Computed values

We ran harmonic transition-state theory on r2SCAN+rVV10//rev-vdW-DF2 on the elementary step C2H2_ad → 2 CH_ad on Rh(111) with an I precoverage of 4.0 × 10¹⁴ atoms/cm² (1.01 nm² cell) (remark: the same calculation in rev-vdW-DF2 missed its lab check on clean surfaces' barriers; any barrier to entering the layer is left out; only an estimate, as no saddle converged; the slab's lower magnetic state isn't used) and found that its decadic logarithm of the reactive sticking coefficient at 300 °C in the absence of blocking by the layer is 0.0.
When an O atom (bonded to 1 Ga and 2 Zn; to 1 Ga and 3 Zn without the defect; 3.52 Å from the defect) at an O vacancy holding two H (charge +2; as one H on metal and a hydroxyl; the missing O was bonded to 1 Ga and 3 Zn; nearest metals Ga at 1.7 Å, Zn at 2.0 Å, Zn at 2.1 Å, Zn at 2.4 Å and Ga at 3.3 Å) in In-Ga-Zn oxide (amorphous, 1:3:6 metal atomic ratio) is calculated with r2SCAN meta-GGA (remark: not checked against measurements; a learned potential made the glass; includes a lasting rearrangement of the glass; without the cell's charged background, about 0.2 eV higher per unit of positive charge; with the core hole its sign may differ), the initial-state O 1s binding energy relative to the average for oxygen in the defect-free film is -0.30 eV and the change in the atom's initial-state O 1s binding energy on introducing the defect is -0.57 eV.
We ran HSE06 on r2SCAN+rVV10 geometries on Ba-doped antipolar orthorhombic Pbca HfO2 with 9.38% Ba on the cation sites and 4.69% charge-compensating O vacancies on the O sites (stress-free, one quasi-random Hf29Ba3O61 cell) (remark: not checked against measurements) and found that its calculated band gap Eg (counting any defect levels) is 5.3 eV.
We ran RPBE on face-centered cubic Li and found that its a-axis length is 4.3824 Å. As measured, it has a = 4.388 Å (γ, fcc, cold worked, below -201 C).
We ran r2SCAN+rVV10 with HSE06 band edges on a Re_In center in zinc-blende InP (remark: spin-orbit coupling matters here, and is left out; less sure for a partly filled d or f shell; a charge may not be stable) and found that its ε(2+/1+) − Ev is 0.23 eV and its Ec − ε(2+/1+) is 1.19 eV.
We ran HSE06 hybrid DFT on Bi9I2 [#11] (r2SCAN structure, axes b < a < c) (remark: without dispersion, so weakly bound layers or chains may lie too far apart) and found that its ⟨vF⟩ is 5.41 ×10⁵ m/s.
When the reaction 7 Al(CH3CH(CH2)CH3)3(g) + Ti(N(CH3)2)4(g) → Al3Ti(s) + 4 Al(CH3CH(CH2)CH3)2(N(CH3)2)(g) + 13/2 CH3CH(CH3)CH3(g) + 13/2 CH3C(CH2)CH3(g) is calculated with rev-vdW-DF2 (remark: this method missed its lab check, putting depositions too far uphill), the ΔE_rxn (electronic) is -1.42 eV, the thermodynamic driving force as ΔG of reaction at 200 °C, each gas at 1 bar is -7.93 eV, the thermodynamic driving force as ΔG of reaction at 300 °C, each gas at 1 bar is -9.23 eV and the thermodynamic driving force as ΔG of reaction at 400 °C, each gas at 1 bar is -10.50 eV.
When (2,4-dimethylpentadienyl)(ethylcyclopentadienyl)ruthenium adsorbed on hydroxylated α-Al2O3(0001), with 15.3 bridging OH per nm² (coverage 0.73 per nm², intact) is calculated with HSE06-D3//r2SCAN+rVV10 (remark: not checked against measurements), the adsorption energy E_ads (negative = exothermic) is -1.17 eV.
When perovskite SrTiO3 with 1 Ti replaced by Nb and 1 O by N in a supercell of 4 formula units (lowest arrangement found, stress-free, space group P4, pseudocubic axes a ≤ b ≤ c) is calculated with PBEsol on r2SCAN+rVV10 geometries (remark: not checked against measurements), the ⟨Z*aa⟩ of N is -2.15 e, the mean Born charge of nitrogen in the b direction is -2.15 e and the average c-axis Born charge of nitrogen is -5.99 e.
We ran optB88-vdW//r2SCAN+rVV10 on trihydrido(trimethylamine)aluminium adsorbed on a full inhibitor layer of aniline (bound by aniline → C6H6N* + ½ H2; 1.9 per nm²), less one molecule per cell, on bare Ru(0001) slab (1.57 nm² cell) (remark: not checked against measurements) and found that its adsorption energy of the intact molecule, negative when bound is -3.56 eV.
When the etch step *WF4 + *F → WF5(g) (the W is an adatom, and takes F from the terrace) on W(110) with 8.0 F per nm² on its terrace (1.13 nm² cell) is calculated with rev-vdW-DF2//r2SCAN+rVV10 (remark: not checked against measurements; a higher saddle may lie on the way), the activation barrier is 0.83 eV and the reverse barrier from the adsorbed products is 0.20 eV.
When the reaction MoCl5 → MoCl4* + Cl* on bare Ta(110) slab (1.23 nm² cell) is calculated with r2SCAN+rVV10 (remark: not checked against measurements; the path is probably at a poor site), the reaction energy from the separated reactants to the adsorbed products is -8.54 eV.